Calculated properties

At the PBEsol level, silver indium telluride (space group I-42m, #121) ((110) biaxial strain, ε = +0.5%) (remark: doubtful) shows an average ε_∞ of 9.550 and an isotropically averaged refractive index n(λ → ∞) of 3.090. In experiments on unstrained AgInTe2 (I-42d), the electronic permittivity is 6.48 (300 K, E perpendicular to [111]). In experiments on unstrained AgInTe2 (chalcopyrite, I-42d), the refractive index is 3.4.
At the PBEsol level, Ba2CaSnSe3S (space group Pm, #6) shows an average ε_∞ of 7.392 and an isotropically averaged refractive index n(λ → ∞) of 2.719.
At the PBEsol level, FrRb3Te2 (space group P-4m2, #115) shows an average ε_∞ of 3.660 and an isotropically averaged refractive index n(λ → ∞) of 1.913.
According to r2SCAN+D3(BJ)-ATM, hexagonal barium bromide has an average ε_∞ of 3.489, an isotropically averaged refractive index n(λ → ∞) of 1.868 and a birefringence (n_e − n_o) of -0.025. When BaBr2 (Pnma) is measured, the refractive index is 1.75 (single value).
According to PBEsol, Ag4HF3 (space group Pm-3m, #221) (remark: doubtful) has an average ε_∞ of 9.422 and an isotropically averaged refractive index n(λ → ∞) of 3.070.
At the PBEsol level, Tl2ZrCl4I2 (space group C2/m, #12) shows an average ε_∞ of 4.868 and an isotropically averaged refractive index n(λ → ∞) of 2.206.
According to PBEsol, KAgTiF6 (space group P312) has an average ε_∞ of 2.331, an isotropically averaged refractive index n(λ → ∞) of 1.527 and a birefringence (n_e − n_o) of -0.130.
According to PBEsol, CaZn5S4Se2 (space group P3m1) has an average ε_∞ of 6.128 and an isotropically averaged refractive index n(λ → ∞) of 2.475.